{"compound": "trigonal Sc3TiSn2N2 (scandium titanium tin nitride)", "space_group": "P3m1", "method": "HSE06", "lowest zone-center optical phonon frequency (negative if imaginary) [cm^-1]": 66.50}
{"compound": "orthorhombic Co-Pt-Ga compound CoPtGa8", "space_group": "Cmmm", "method": "PET-OMat-S (machine-learned potential)", "lowest zone-center optical phonon frequency (negative if imaginary) [cm^-1]": 52.36}
{"compound": "Sc2BC2", "space_group": "I4/mmm", "system": "+1.5% biaxial strain in the (001) plane", "method": "LDA", "lowest zone-center optical phonon frequency (negative if imaginary) [cm^-1]": 210.8}
{"compound": "Ru3CuAl2", "space_group": "P3m1", "method": "MACE-MPA-0 (machine-learned potential)", "lowest zone-center optical phonon frequency (negative if imaginary) [cm^-1]": 57.53}
{"compound": "hexagonal Sr2CoCuP2 (strontium cobalt copper phosphide)", "space_group": "P-6m2", "method": "PET-OMat-S (machine-learned potential)", "lowest zone-center optical phonon frequency (negative if imaginary) [cm^-1]": 91.18}
{"compound": "orthorhombic Mg2NbSb3 (magnesium niobium antimonide)", "space_group": "Cmcm", "method": "SevenNet-l3i5 (machine-learned potential)", "lowest zone-center optical phonon frequency (negative if imaginary) [cm^-1]": 17.86}
{"compound": "orthorhombic SnH3BrClF", "space_group": "Pnma", "method": "HSE06+D3(BJ)", "lowest zone-center optical phonon frequency (negative if imaginary) [cm^-1]": 12.76}
{"compound": "Co8RhIr", "space_group": "P3m1", "method": "SevenNet-0 (machine-learned potential)", "lowest zone-center optical phonon frequency (negative if imaginary) [cm^-1]": 34.22}
{"compound": "hcp hafnium metal", "method": "optB88-vdW", "lowest zone-center optical phonon frequency (negative if imaginary) [cm^-1]": 69.56}
{"compound": "monoclinic Zn2Ca3SrN2As2", "space_group": "Pm", "method": "PET-OMat-S (machine-learned potential)", "lowest zone-center optical phonon frequency (negative if imaginary) [cm^-1]": 68.43}
{"compound": "hexagonal Y3RuPb3Ge2 (yttrium ruthenium lead germanide)", "space_group": "P-62m", "method": "PBEsol", "lowest zone-center optical phonon frequency (negative if imaginary) [cm^-1]": 68.51}
{"compound": "triclinic C10H8N2S", "space_group": "P-1", "system": "under 3 GPa pressure", "method": "rVV10", "lowest zone-center optical phonon frequency (negative if imaginary) [cm^-1]": 75.24}
{"compound": "monoclinic C10H6O6", "space_group": "C2/c", "system": "under 4.5 GPa pressure", "method": "PET-OMAD-S+D3(BJ) (machine-learned potential)", "lowest zone-center optical phonon frequency (negative if imaginary) [cm^-1]": 79.25}
{"compound": "tetragonal Y5AgSe8 (yttrium silver selenide)", "space_group": "I-4", "method": "PET-MAD-S 1.6 (machine-learned potential)", "lowest zone-center optical phonon frequency (negative if imaginary) [cm^-1]": 26.31}
{"compound": "monoclinic Au-Ag-In compound Au4Ag2In3", "space_group": "C2/m", "method": "r²SCAN", "lowest zone-center optical phonon frequency (negative if imaginary) [cm^-1]": 31.53}
{"compound": "XeF4", "space_group": "I4/m", "system": "at 8 GPa", "method": "HSE06+D3", "lowest zone-center optical phonon frequency (negative if imaginary) [cm^-1]": 184.8}